{"formula": "β-RuP4", "sg": "P-1", "xc": "DFT-PBE", "remark": "doubtful: it includes the strain energy of another functional's geometry", "ΔHf [eV atom⁻¹]": -0.46}
{"formula": "tetragonal AlCu", "sg": "No. 123", "expt.": "AlCu (C2/m): formation enthalpy -9.8 kcal/mol (298 K)", "xc": "r²SCAN+rVV10", "ΔHf [eV atom⁻¹]": -0.17}
{"formula": "InCuSn2", "sg": "Pmma", "xc": "SevenNet-l3i5 (machine-learned potential)", "ΔHf [eV atom⁻¹]": 0.11}
{"formula": "MoWO5", "sg": "I4mm", "xc": "DFT (LDA)", "remark": "doubtful: it includes the strain energy of another functional's geometry", "ΔHf [eV atom⁻¹]": -2.18}